[r2SCAN with HSE06 band edges] Ba6SrZrB6O18 (R-3, no. 148), Li-on-Sr substitution (remark: further charges may be stable): ZPL energy for electron capture by the 0 charge state = 4.36 eV, reorganisation energy λ for electron capture by a centre of charge 0 = 1.25 eV, average phonon energy ⟨ħω⟩ for electron trapping at a defect of charge 0 = 82 meV, classical electron capture barrier for charge state 0 = 1.94 eV, emission peak energy for radiative electron capture in charge state 0 = 3.11 eV, free-to-bound emission linewidth at 300 K (electron capture in charge state 0) = 0.78 eV
[r2SCAN+U+rVV10] TiOCl (Pmmn, no. 59), (001) slab, Cl-terminated, with Ti beneath: outward shift δz of outer Cl atoms with respect to mid-slab = -0.01 Å